cubic Ca₄Ag₃F₁₂ [Im3̄] was studied in r2SCAN meta-GGA, where its d ln M/d ln V equals 0.05 and its bulk modulus of elasticity equals 70.4 GPa.